First-principles data

Crystal	System	Functional	Remark	Result
polar orthorhombic (Pca21) HfO2 with Y on 12.5% of the cation sites and compensating vacancies on 3.12% of the O sites	(001) film at +2% biaxial strain, one quasi-random Hf28Y4O62 cell, single domain, axis 1 the long one and 3 along the polarization as counted from fluorite	r2SCAN+rVV10	not checked against measurements	elastic constant C11 235 GPa; elastic constant C22 340 GPa; elastic constant C33 346 GPa; elastic constant C23 104 GPa; elastic constant C13 73 GPa; elastic constant C12 68 GPa
N/H anion-codoped Pca21 HfO2, N on 3.12% and H on 3.12% of the anion sublattice	σ = 0, Hf32O60N2H2 simulation cell, monodomain, direction 1 = longest axis, direction 3 = +P defined from the fluorite structure	GGA-PBEsol	not checked against measurements	elastic constant C11 392 GPa; elastic constant C22 393 GPa; elastic constant C33 396 GPa; elastic constant C23 133 GPa; elastic constant C13 121 GPa; elastic constant C12 152 GPa
charge-compensated Al/Gd co-doped polar orthorhombic Hf0.5Zr0.5O2 (Pca2_1) with Al on 3.12% and Gd on 3.12% of cation sites and vacancies on 1.56% of O sites	zero external stress, one Hf15Zr15AlGdO63 SQS supercell, one domain, index 1 for the long axis and 3 for the polar axis, pointing along P relative to fluorite	r2SCAN+rVV10	not checked against measurements	elastic constant C11 348 GPa; elastic constant C22 387 GPa; elastic constant C33 385 GPa; elastic constant C23 129 GPa; elastic constant C13 106 GPa; elastic constant C12 138 GPa
polar orthorhombic (Pca21) Hf0.25Zr0.75O2 with Ba on 3.12% of the cation sites and compensating vacancies on 1.56% of the O sites	zero external stress, one Zr24Hf7BaO63 SQS supercell, one domain, index 1 for the long axis and 3 for the polar axis, pointing along P relative to fluorite	LDA	not checked against measurements	elastic constant C11 386 GPa; elastic constant C22 359 GPa; elastic constant C33 354 GPa; elastic constant C23 120 GPa; elastic constant C13 122 GPa; elastic constant C12 153 GPa
wurtzite Al0.67Sc0.33N with Mg on 2.08% of the cation sites and Si on 2.08% of the cation sites	stress-free, one quasi-random Al30Sc16SiMgN48 cell, single domain	HSE	not checked against measurements	elastic constant C11 313 GPa; elastic constant C12 147 GPa; elastic constant C13 133 GPa; elastic constant C33 208 GPa; elastic constant C44 103 GPa
polar orthorhombic (Pca21) HfO2 with Ce on 12.5% of the cation sites	(001) film at -2% biaxial strain, one quasi-random Hf28Ce4O64 cell, single domain, axis 1 the long one and 3 along the polarization as counted from fluorite	r2SCAN+rVV10	not checked against measurements	elastic constant C11 439 GPa; elastic constant C22 407 GPa; elastic constant C33 427 GPa; elastic constant C23 160 GPa; elastic constant C13 151 GPa; elastic constant C12 196 GPa
polar orthorhombic (Pca21) ZrO2 with N on 3.12% of the anion sites and Cl on 3.12% of the anion sites	stress-free, Zr32O60N2Cl2 cell, single domain, axis 1 the long one and 3 along the polarization as counted from fluorite	HSE	not checked against measurements	elastic constant C11 331 GPa; elastic constant C22 374 GPa; elastic constant C33 376 GPa; elastic constant C23 121 GPa; elastic constant C13 86 GPa; elastic constant C12 123 GPa
polar orthorhombic (Pca21) Hf0.75Zr0.25O2 with Si on 3.12% of the cation sites	zero external stress, one Hf23Zr8SiO64 SQS supercell, one domain, index 1 for the long axis and 3 for the polar axis, pointing along P relative to fluorite	r²SCAN	not checked against measurements	elastic constant C11 318 GPa; elastic constant C22 381 GPa; elastic constant C33 389 GPa; elastic constant C23 126 GPa; elastic constant C13 89 GPa; elastic constant C12 116 GPa
cation-codoped polar orthorhombic HfO2 containing Mg (3.12% of cation sites) and Mo (3.12% of cation sites)	zero external stress, one Hf30MgMoO64 SQS supercell, one domain, index 1 for the long axis and 3 for the polar axis, pointing along P relative to fluorite	HSE	not checked against measurements	elastic constant C11 308 GPa; elastic constant C22 397 GPa; elastic constant C33 394 GPa; elastic constant C23 121 GPa; elastic constant C13 79 GPa; elastic constant C12 113 GPa
polar orthorhombic (Pca21) ZrO2 with Ga on 3.12% of the cation sites and V on 3.12% of the cation sites	stress-free, one quasi-random Zr30GaVO64 cell, single domain, axis 1 the long one and 3 along the polarization as counted from fluorite	GGA-PBEsol	not checked against measurements	elastic constant C11 304 GPa; elastic constant C22 357 GPa; elastic constant C33 359 GPa; elastic constant C23 122 GPa; elastic constant C13 98 GPa; elastic constant C12 120 GPa
polar orthorhombic Hf0.5Zr0.5O2 (space group Pca2_1) with 3.12% of the cations replaced by Ga and 1.56% of the anions replaced by F	zero external stress, one Zr16Hf15GaO63F SQS supercell, one domain, index 1 for the long axis and 3 for the polar axis, pointing along P relative to fluorite	GGA-PBEsol	not checked against measurements	elastic constant C11 358 GPa; elastic constant C22 378 GPa; elastic constant C33 375 GPa; elastic constant C23 126 GPa; elastic constant C13 108 GPa; elastic constant C12 138 GPa
wurtzite-structure ZnO with 8.33% of its cation sites occupied by Cd	(0001) film, biaxial strain ε = -1%, one Zn44Cd4O48 quasirandom cell, no domain walls	GGA-PBEsol	not checked against measurements; the gap is narrow, which makes responses unsure	elastic constant C11 195 GPa; elastic constant C12 125 GPa; elastic constant C13 113 GPa; elastic constant C33 223 GPa; elastic constant C44 32 GPa